Computed values

Calculations on Cu2ZnGeTe4 (space group #121) (-4.5% uniaxial strain along [110], other dimensions held) with MACE-MPA-0 (machine-learned potential) yield a strain energy per atom of 13.55 meV per atom and a stress along the uniaxial loading direction (positive for tension) of -3.469 GPa.
Calculations on alpha-elemental boron (-2.4% biaxial strain in the (0001) plane) with MACE-MPA-0+D3(BJ) (machine-learned potential) yield a strain energy per atom of 12.48 meV per atom and a mean in-plane stress (negative in compression) of -12.47 GPa.
With PET-OMat-S (machine-learned potential), we obtain for L10 iron platinum (+3% uniaxial strain along [100], other dimensions held) a strain energy per atom of 12.05 meV per atom and a stress along the uniaxial loading direction (positive for tension) of 8.830 GPa.
Calculations on ordered K0.5Rb1.5PtH2 (space group #115) (-2.4% uniaxial strain along [100], other dimensions held) with r2SCAN yield a strain energy per atom of 1.675 meV per atom and a stress along the uniaxial loading direction (positive for tension) of -0.878 GPa.
Calculations on δ-AuSn (space group P63/mmc) (+1% uniaxial strain along [11-20], other dimensions held) with PET-OMat-S (machine-learned potential) yield a strain energy per atom of 0.616 meV per atom and a stress along the uniaxial loading direction (positive for tension) of 0.812 GPa.
Calculations on molybdic anhydride (space group #173) (+2.4% biaxial strain in the (10-10) plane) with r2SCAN yield a strain energy per atom of 7.771 meV per atom and a mean in-plane stress (negative in compression) of 4.050 GPa.
With GFN1-xTB (tight binding), we obtain for zinc-blende BP (space group F-43m) (+3% shear strain between [001] and [110]) a strain energy per atom of 5.332 meV per atom and a τ_shear of 4.763 GPa.
Calculations on RbBrF2 (space group #194) (-1% biaxial strain in the (0001) plane) with revTPSS yield a strain energy per atom of 1.064 meV per atom and a mean in-plane stress (negative in compression) of -0.178 GPa.
Calculations on In6NP2As3 (space group #156) (-1% biaxial strain in the (0001) plane) with PBEsol yield a strain energy per atom of 1.903 meV per atom and a mean in-plane stress (negative in compression) of -1.242 GPa.
With r2SCAN, we obtain for 27R-carborundum (space group #160) (-1% uniaxial strain along [0001]) a strain energy per atom of 1.850 meV per atom and a stress along the uniaxial loading direction (positive for tension) of -5.768 GPa.
Calculations on alpha-mercury(II) sulfide (+1.6% biaxial strain in the (11-20) plane) with PET-MAD-S 1.6+D3(BJ) (machine-learned potential) yield a strain energy per atom of 2.018 meV per atom and a mean in-plane stress (negative in compression) of 0.801 GPa.
Calculations on Si2CN4 (space group #41) (-1% biaxial strain in the (001) plane) with GFN1-xTB (tight binding) yield a strain energy per atom of 2.868 meV per atom and a mean in-plane stress (negative in compression) of -3.214 GPa.
Calculations on Ga3NAs2 (space group #119) (+1.5% biaxial strain in the (001) plane, other dimensions held) with PET-OMat-S (machine-learned potential) yield a strain energy per atom of 4.836 meV per atom and a mean in-plane stress (negative in compression) of 2.622 GPa.
Calculations on ordered InTe0.5S0.5 (space group #31) (+1.2% uniaxial strain along [001]) with PET-OMAD-S (machine-learned potential) yield a strain energy per atom of 0.812 meV per atom and a stress along the uniaxial loading direction (positive for tension) of 0.821 GPa.
Calculations on Al2TeSe4 (space group I4/m) (+2% biaxial strain in the (001) plane) with LDA yield a strain energy per atom of 2.590 meV per atom and a mean in-plane stress (negative in compression) of 0.902 GPa.
With bond-order (force field), we obtain for zinc telluride (space group #181) (-2.4% uniaxial strain along [1-100], other dimensions held) (remark: doubtful: it relaxed to a cell whose proportions differ from the given one's by over 8%) a strain energy per atom of 3.963 meV per atom and a stress along the uniaxial loading direction (positive for tension) of -2.175 GPa.
With PBEsol, we obtain for Sc2GaN3 (space group #139) (+2% biaxial strain in the (001) plane, other dimensions held) a strain energy per atom of 12.05 meV per atom and a mean in-plane stress (negative in compression) of 8.536 GPa.
With Stillinger-Weber (force field), we obtain for Cd2STe (space group P-4m2) (+2.4% uniaxial strain along [100]) a strain energy per atom of 3.245 meV per atom and a stress along the uniaxial loading direction (positive for tension) of 1.518 GPa.
Calculations on KCaI2Br (space group #1) (+2% biaxial strain in the (001) plane) with PET-MAD-S 1.6+D3(BJ) (machine-learned potential) yield a strain energy per atom of 2.010 meV per atom and a mean in-plane stress (negative in compression) of 0.401 GPa.
Calculations on CsRb2At3 (space group #164) (+0.5% biaxial strain in the (0001) plane) with LDA yield a strain energy per atom of 0.088 meV per atom and a mean in-plane stress (negative in compression) of 0.053 GPa.
Calculations on CsVS2 (space group #15) (-3% uniaxial strain along [010]) with r2SCAN (remark: doubtful) yield a strain energy per atom of 1.751 meV per atom and a stress along the uniaxial loading direction (positive for tension) of -0.622 GPa.
With PET-MAD-S 1.6 (machine-learned potential), we obtain for TaVMoRu (space group #99) (+1% biaxial strain in the (100) plane) a strain energy per atom of 4.021 meV per atom and a mean in-plane stress (negative in compression) of 4.144 GPa.
Calculations on Cu2ZnSiSSe3 (space group Cm) (+1.6% biaxial strain in the (001) plane) with r2SCAN yield a strain energy per atom of 2.891 meV per atom and a mean in-plane stress (negative in compression) of 1.408 GPa.
With r²SCAN+D3(BJ)-ATM, we obtain for wurtzite gallium monoarsenide (-1.5% biaxial strain in the (11-20) plane) a strain energy per atom of 5.332 meV per atom and a mean in-plane stress (negative in compression) of -2.561 GPa.